DFT results

TiSi2 (Fddd), dissolved K, rich limits set by the pure elements or spontaneous vacancies, ignoring other compounds / RPBE on r2SCAN geometries (remark: the same calculation in r2SCAN missed its lab check) / equilibrium activation energy Q for diffusion via Si vacancies in the Ti-rich limit, measured from its lowest-energy site: 1.82 eV / activation energy for Si-vacancy-mediated diffusion at equilibrium under Si-rich conditions, referenced to the most stable site: 2.60 eV